Calculated properties

amorphous In-Ga-Zn oxide (In:Ga:Zn = 1:2:1), In atom (bonded to 5 O; 3.91 Å from the defect) at an O vacancy (charge 0; the missing O was bonded to 3 Ga; nearest metals Ga at 1.6 Å, Ga at 1.8 Å, Ga at 2.4 Å, Zn at 2.7 Å and Ga at 3.5 Å) | r²SCAN (remark: such values missed their lab check, which had only other elements; a learned potential made the glass) | ¹¹⁵In C_Q 118 MHz | electric-field-gradient (EFG) asymmetry η 0.52